Computed values

With PBEsol, we obtain for ScGaO3 (C2/m, #12) a shortest distance between two atoms of 1.837 Å.
With SCAN, we obtain for La2AlLuO6 (Pm, #6) a theoretical band gap of 4.1 eV.